{"formula": "bare, distorted (100) surface of cubic TaN", "case": "surface Ta atom (bonded to 4 N, and to O of the adsorbate; level with the adsorbate-free surface's top heavy atom) beside reacted O3 (split into 3 × O (on Ta)), coverage 0.65 × 10¹⁴ cm⁻²", "xc": "PBEsol ΔSCF on r2SCAN+rVV10 geometries", "remark": "its lab check passed, but had no case like this; the thin slab distorts; the surface is metastable, as it has a lower form; the slab is probably too thin, so it may be 0.4 eV off; its calibration, in a metal, may not carry over; other products may be lower", "Ta 4f7/2 core-level binding energy relative to E_F (calibrated against one experimental peak) [eV]": 24.10}
{"formula": "pristine tantalum (110) substrate", "case": "surface Ta atom (bonded to 10 Ta, and to O of the adsorbate; level with the adsorbate-free surface's top heavy atom; one of 3 alike) beside reacted acetic acid (split into C2H3O (on Ta) and OH (on Ta)), coverage 0.81 × 10¹⁴ cm⁻²", "xc": "r2SCAN ΔSCF on r2SCAN+rVV10 geometries", "remark": "other products may be lower", "Ta 4f7/2 core-level binding energy relative to E_F (calibrated against one experimental peak) [eV]": 22.18, "Ta 4f7/2 binding energy shift relative to the substrate peak [eV]": 0.62, "initial-state contribution to the Ta 4f7/2 core-level shift relative to the substrate peak [eV]": 0.71, "final-state (screening) contribution to the Ta 4f7/2 binding energy shift from the substrate line [eV]": -0.09}
{"formula": "bare C54-phase TiSi2(001)", "case": "Ta atom (bonded to 5 Cl, and to 2 Si and 2 Ti of the surface) of intact adsorbed TaCl5, coverage 0.64 × 10¹⁴ cm⁻²", "xc": "PBEsol ΔSCF on r2SCAN+rVV10 geometries", "remark": "its lab check passed, but had no case like this; the thin slab distorts; the surface is metastable, as it has a lower form; its calibration, in a metal, may not carry over; at best metastable, as a reacted form is lower; less sure for a transition metal in a compound", "Ta 4f7/2 core-level binding energy relative to E_F (calibrated against one experimental peak) [eV]": 23.43}